Computed values

Compound & Space group & System & Functional & Result \\
\hline
orthorhombic ordered Ta0.5Nb0.5WMo & #38 & -1% uniaxial strain along [010] & GGA-PBE & DOS within ~0.2 eV of E_F 0.478 states/eV per atom \\
cubic CuI2Ir2P2 & #216 & - & MACE-MPA-0 (machine-learned potential) & enthalpy of formation -0.14 eV/atom \\
tetragonal BCa3N3 & #123 & +0.75% uniaxial strain along [100] & HSE06@PBE & calculated E_g 1.58 eV \\
rhombohedral NSiWZr & #160 & - & LDA & atomic volume 13.7 Å³/atom \\
monoclinic GeO6Si2 & #5 & -4.5% biaxial strain in the (001) plane & GGA-PBEsol & longest Si–neighbour distance in the first coordination sphere 1.632 angstrom; ε_⊥ (normal to the (001) plane) 1.674 % \\
ZnGeSi2N4 & I-4 & - & optB88-vdW & calculated E_g 0.00 eV \\
monoclinic ordered Mg0.5Zn0.5SiO3 & #8 & +1% uniaxial strain along [010] & GGA-PBEsol & atomic volume 10.2 Å³/atom \\
rhombohedral BiLi2NbO6 & #148 & on the lattice of Li2TaNbO6 & GGA-PBE & calculated E_g 1.62 eV \\